a-MgSiO3, reaction Si-O + NH3 → Si-NH2 + H-O of one molecule with one Si-O bond, averaged over 3 representative bonds by r2SCAN+rVV10 (remark: barely checked against measurements; a learned potential made the glass; probably about 0.2 eV too low, to judge by coupled cluster on molecules; the search is unsure in glasses with a metal; at some sites the attacked bond doesn't fully break; includes the molecule's move from another atom, where it may react more easily) -> E_TS − E(lowest state of the molecule beside the bond) 2.36 eV
cyclo-CH2CH2CH2CHCH/NiAl(110) (Al/Ni termination) by r2SCAN+rVV10//rev-vdW-DF2 (remark: the same calculation in rev-vdW-DF2 missed its lab check) -> E_ad (negative = bound) -0.57 eV, formation energy (reference species: CH4(g), H2(g)) 4.85 eV
amorphous SiO2 with 4.1 OH per nm², reaction O-H* + IMe → O* and (IMe·H)* (IMe = 1,3-dimethylimidazol-2-ylidene), 1.45 nm² cell by r2SCAN+rVV10 (remark: not checked against measurements; one patch of a glass that a learned potential made; the reference surface relaxed to a lower form; the slab has a lower form) -> E(adsorbed products) − E(separated reactants) -2.14 eV
amorphous indium gallium zinc oxide with an atomic ratio of In:Ga:Zn = 2:1:3, In atom (bonded to 6 O; 3.12 Å from the defect) at interstitial H (charge +1; as a hydroxyl; nearest metals In at 2.3 Å, Zn at 2.5 Å, In at 2.6 Å, Zn at 3.0 Å and In at 3.1 Å) by r²SCAN (remark: not checked against measurements; a learned potential made the glass; without the cell's charged background, about 0.2 eV higher per unit of positive charge; with the core hole its sign may differ) -> initial-state In 1s core-level binding energy shift relative to the In average in the defect-free film 0.10 eV, change in the atom's initial-state In 1s binding energy on introducing the defect 0.07 eV
silicon oxycarbide (amorphous, 9 at% C, 0 at% H, model formula Si42C10O64), reaction Si-O + H2O → Si-OH + H-O of one molecule with one Si-O bond, single typical site: bond length 1.63 Å, Si under attack with 4 O neighbors, departing O with 2 Si neighbors and a bond angle of 134° by r2SCAN+rVV10 (remark: the glass is a bond-switching model; the attacked bond doesn't fully break) -> calculated electronic gap of the cell at k = 0 in the transition state (TS) 5.48 eV, calculated supercell band gap at Γ in the product state 5.51 eV
amorphous InGaZnO4 with 6.9 OH groups/nm², O atom (in CH4GaO; bonded to H and Ga, and to Ga of the surface) of the adsorbed product of the step O-GaMe2* + H2O → O-GaMe(OH)* + CH4 (earlier: GaMe3 binds at O-H and loses Me as CH4), coverage 0.86 × 10¹⁴ cm⁻² by HSE06 ΔSCF on r2SCAN+rVV10 geometries (remark: its lab check passed, but had no case like this; one small patch, and a learned potential made the glass; the surface is metastable, as it has a lower form; the product may have lower forms) -> binding energy E_b of the oxygen 1s level with respect to the vacuum level of the surface without adsorbates (calibrated to one measured line) 537.69 eV, O 1s relative binding energy (substrate line set to zero) 3.16 eV
amorphous In-Ga-Zn oxide (In:Ga:Zn = 4:1:1), In atom (bonded to 5 O; 3.77 Å from the defect) at an O vacancy holding two H (charge +2; as one H on metal and a hydroxyl; the missing O was bonded to 2 In, 1 Ga and 1 Zn; nearest metals In at 1.6 Å, Ga at 2.4 Å, In at 2.5 Å, Zn at 2.8 Å and In at 3.7 Å) by HSE06 on r2SCAN geometries (remark: such values missed their lab check, which had only other elements; a learned potential made the glass) -> ¹¹⁵In C_Q -243 MHz
surface step RhCl(PF3)2* + Al* → Rh(PF3)2* + AlCl* on the (111) face of rhodium by rev-vdW-DF2 -> r(Rh···Cl) of the scissile bond in the transition structure 2.63 Å, d(Cl–Al) at the transition state for the incipient bond 2.77 Å, abs(ν_imag) at the TS, rigid slab 87 cm^-1, transition-state net Bader charge of the adsorbate 0.80 e, change in forward activation energy on including zero-point energy -0.01 eV
initially bare Ag(111), after adsorbing 10.4 Cl per nm², reaction 1/2 Cl2(g) → Cl(surface), 0.86 nm² cell by r2SCAN+rVV10 (remark: this method missed its lab check; a rebuilt layer, which a real surface needn't reach) -> cumulative average reaction energy up to this coverage, starting from zero -1.60 eV, interval-averaged reaction energy (coverage from 7.0/nm² to the current coverage) -1.13 eV
amorphous Si3N4 with 4.3 NH2 and 4.3 NH per nm², pyrrole adsorbed, 1.16 nm² cell by r2SCAN+rVV10 (remark: not checked against measurements; one patch of a glass that a learned potential made; the slab has a lower form) -> energy of molecular adsorption, with negative values meaning bound -0.79 eV
amorphous indium gallium zinc oxide with an atomic ratio of In:Ga:Zn = 1:1:2, H atom (neighbours Zn at 1.65 Å (which has 3 O), Zn at 2.11 Å (4 O); nearest O at 2.37 and 2.55 Å) with the most spin in its sphere at interstitial H (charge 0; as H on metal; nearest metals Zn at 1.6 Å, Zn at 2.1 Å, Zn at 2.8 Å, Zn at 3.2 Å and In at 3.3 Å) by LAK on r2SCAN geometries (remark: a learned potential made the glass; the structure isn't a minimum in HSE06; this form is never the stable one in HSE06) -> ¹H Fermi contact hyperfine coupling 702 MHz, principal value of A(¹H) with the smallest magnitude 700 MHz, ¹H HFCC (intermediate-magnitude principal component) 703 MHz, A_max(¹H) (hyperfine principal value of largest magnitude) 704 MHz
gaseous Ir(allyl), name: (allyl)iridium by ωB97X-D3(BJ) -> ZPVE 1.931 eV
polar Pca2₁ phase of HfO2 with 6.25 cat.% La and compensating vacancies on 1.56% of O sites, Hf30La2O63 SQS (one configuration), (111) film, in-plane strain +2% biaxial, single domain, long axis labelled 1, polarization axis labelled 3 with its sense taken from the fluorite parent by LDA (remark: not checked against measurements) -> second-order elastic constant C44 82 GPa, second-order elastic constant C55 69 GPa, second-order elastic constant C66 105 GPa
rutile cell of 8 TiO2 formula units with 2 Ti replaced with Y and 1 O atom removed, film orientation: (001), biaxial strain: -2%, configuration: lowest-energy found, space group: Imm2, axes: ideal rutile (a ≤ b) by PBEsol on r2SCAN+rVV10 geometries (remark: not checked against measurements) -> average a-axis dynamical effective charge of oxygen -2.62 e, mean Born charge of oxygen in the b direction -2.62 e, mean oxygen Born dynamical charge along c -2.98 e
bare CoSi2(111), ending in a Si-Co-Si trilayer, surface Co atom (bonded to 7 Si, and to Hf of the adsorbate; 0.6 Å below the adsorbate-free surface's top heavy atom; one of 3 alike) beside reacted HfCl4 (split into Cl3Hf (on Co and Si) and Cl (on Co and Si)), coverage 0.91 per nm² by r2SCAN+rVV10 (remark: other products may be lower) -> Co-Si bond length (min) 2.26 Å, longest Co-Si bond distance 2.37 Å, Co–Hf bond length to the adsorbate 2.93 Å
gas-phase reaction AlHMe2 → AlMe2 + H by a collision-limit estimate on r2SCAN-D4//PBE0-D3(BJ) (remark: not checked against measurements) -> log₁₀ of the upper-bound high-pressure-limit rate coefficient in s⁻¹ at 200 °C -21.1, log₁₀ of the upper-bound high-pressure-limit rate coefficient in s⁻¹ at 300 °C -14.5, log₁₀ of the upper-bound high-pressure-limit rate coefficient in s⁻¹ at 400 °C -9.9